KBiGeS4 (P21/c) was studied in r2SCAN+rVV10, where its average Bader volume of K equals 21.6 Å³, its average Bader volume of Bi equals 22.1 Å³, its average Bader volume of Ge equals 12.3 Å³ and its average Bader volume of S equals 31.2 Å³.

RhSi<sub>3</sub>P<sub>3</sub> (P2<sub>1</sub>) was studied in r2SCAN meta-GGA, where its average Bader volume of Rh equals 18.1 Å³, its average Bader volume of Si equals 10.5 Å³ and its average Bader volume of P equals 22.2 Å³.

MoTe<sub>2</sub> (Cmce) was studied in r2SCAN+rVV10, where its average Bader volume of Mo equals 16.1 Å³ and its average Bader volume of Te equals 31.4 Å³.

Within r2SCAN+rVV10, Bi<sub>2</sub>Cs<sub>8</sub>Te (Immm) is found to have an average Bader volume of Cs of 42.8 Å³, an average Bader volume of Bi of 71.8 Å³ and an average Bader volume of Te of 66.4 Å³.

Within r2SCAN meta-GGA, V3MoRh4 (Pmma) is found to have an average Bader volume of V of 9.9 Å³, an average Bader volume of Mo of 13.8 Å³ and an average Bader volume of Rh of 16.7 Å³.

Ba6PdIn (C2/m) was studied in r2SCAN+rVV10, where its average Bader volume of Ba equals 51.8 Å³, its average Bader volume of Pd equals 44.5 Å³ and its average Bader volume of In equals 72.5 Å³.

TlPdYb (P-62m) was studied in r2SCAN meta-GGA, where its average Bader volume of Yb equals 16.8 Å³, its average Bader volume of Pd equals 24.1 Å³ and its average Bader volume of Tl equals 26.1 Å³.

C<sub>23</sub>H<sub>13</sub>NO<sub>2</sub> (P2<sub>1</sub>/m) was studied in r2SCAN+rVV10, where its average Bader volume of C equals 10.3 Å³, its average Bader volume of H equals 6.4 Å³, its average Bader volume of O equals 18.1 Å³ and its average Bader volume of N equals 14.3 Å³.

La2CdSi2 (P4/mbm) was studied in r2SCAN meta-GGA, where its average Bader volume of La equals 23.8 Å³, its average Bader volume of Cd equals 27.6 Å³ and its average Bader volume of Si equals 25.8 Å³.

CoSnSb (Pmn21) was studied in r2SCAN meta-GGA, where its average Bader volume of Co equals 14.1 Å³, its average Bader volume of Sn equals 22.4 Å³ and its average Bader volume of Sb equals 23.9 Å³.

Within r2SCAN meta-GGA, GaHf<sub>4</sub>AsN<sub>2</sub> (P-6m2) is found to have an average Bader volume of Hf of 13.3 Å³, an average Bader volume of Ga of 23.2 Å³, an average Bader volume of As of 21.5 Å³ and an average Bader volume of N of 12.4 Å³.

Co<sub>3</sub>Ti<sub>2</sub>Ge (P6<sub>3</sub>/mmc) was studied in r2SCAN meta-GGA, where its average Bader volume of Ti equals 10.1 Å³, its average Bader volume of Co equals 13.4 Å³ and its average Bader volume of Ge equals 14.8 Å³.

Fe<sub>7</sub>Y<sub>4</sub>Ge<sub>6</sub> (Im-3m) was studied in r2SCAN meta-GGA, where its average Bader volume of Y equals 14.6 Å³, its average Bader volume of Fe equals 14.9 Å³ and its average Bader volume of Ge equals 21.2 Å³.

LaYS3 (P21/m) was studied in r2SCAN+rVV10, where its average Bader volume of La equals 20.7 Å³, its average Bader volume of Y equals 14.6 Å³ and its average Bader volume of S equals 29.8 Å³.

Within r2SCAN+rVV10, PtBa<sub>3</sub>S<sub>2</sub> (Immm) is found to have an average Bader volume of Ba of 27.2 Å³, an average Bader volume of Pt of 39.7 Å³ and an average Bader volume of S of 36.5 Å³.

Sr2Au3Ga4Si2 (Cmmm) was studied in r2SCAN meta-GGA, where its average Bader volume of Sr equals 18.6 Å³, its average Bader volume of Au equals 26.3 Å³, its average Bader volume of Ga equals 16.5 Å³ and its average Bader volume of Si equals 24.4 Å³.